Calculated properties

amorphous Ga-Zn oxide (Ga:Zn = 2:1), O atom (bonded to 1 Ga and 2 Zn; 2.84 Å from the defect) at an O vacancy holding one H (charge +1; as H on metal; the missing O was bonded to 2 Ga and 1 Zn; nearest metals Ga at 1.9 Å, Zn at 2.0 Å, Ga at 2.5 Å, Ga at 2.5 Å and Zn at 3.5 Å); HSE06 on r²SCAN geometries (remark: such values missed their lab check; a learned potential made the glass; includes a lasting rearrangement of the glass); NQCC C_Q for ¹⁷O -4.15 MHz
amorphous InZnO_x (In/Zn = 2/1), O atom (bonded to 2 In and 2 Zn; 3.13 Å from the defect) at an O vacancy holding one H (charge +1; as H on metal; the missing O was bonded to 4 In; nearest metals In at 2.1 Å, In at 2.2 Å, In at 2.4 Å, In at 2.8 Å and Zn at 3.7 Å); r2SCAN (remark: such values missed their lab check; a learned potential made the glass; the structure isn't a minimum in HSE06; the sign means little, as η is near 1); NQCC C_Q for ¹⁷O 1.88 MHz; electric-field-gradient (EFG) asymmetry η 0.90